First-principles data

HISS run on an O vacancy with added H near the interface of amorphous HfO2 on amorphous InGaZn4O7, 0.6 Å into the amorphous InGaZn4O7 from interface 1 (remark: one site in one model; a metastable level in HSE06; the passivant doesn't stay bonded at the defect; includes a wider rearrangement of the stack; its depth differs with its charge; the same calculation in HSE06 missed its lab check) finished: (+2/+1) charge transition level above the VBM of amorphous InGaZn4O7 = 1.95 eV
TASK run on an O vacancy near the interface of amorphous Al2O3 on amorphous InGaZn4O7, 0.4 Å into the amorphous Al2O3 from interface 2, at a site bonded to 2 Al + 1 In (remark: one site in one model; one charge is only metastable; a nearby site is lower; a lower state of another sort isn't counted; includes a wider rearrangement of the stack; not converged with the cell's size; an unsure charge correction; a lower structure may be missing; the same calculation in HSE06 missed its lab check) finished: (+2/+1) charge transition level above the VBM of amorphous InGaZn4O7 = 2.41 eV